At the optPBE-vdW level, Cd replacing Si (Cd_Si) in orthorhombic platinum silicide (#62) (substituted fraction x = 1/16) shows a substitution energy of 0.23 eV.